Simulation summary

HSE06 on r2SCAN+rVV10 geometries run on wurtzite GaN with Sc on 8.33% of the cation sites, stress-free, one quasi-random Ga44Sc4N48 cell, lowest unconstrained path found for polarization reversal in 48 formula units (remark: not checked against measurements) finished: transition-state energy for polarization switching, relative to the initial polar state = 99.6 meV per formula unit
r2SCAN+rVV10//rev-vdW-DF2 run on CH3CH(CH3)NCH2 adsorbed on the Al/Ni-terminated NiAl(110) surface (remark: the same calculation in rev-vdW-DF2 missed its lab check on binding energies) finished: free energy of adsorption with harmonic vibrational contributions at 200 °C and 10 Pa = 0.00 eV, free energy of adsorption with harmonic vibrational contributions at 300 °C and 10 Pa = 0.28 eV, free energy of adsorption with harmonic vibrational contributions at 400 °C and 10 Pa = 0.56 eV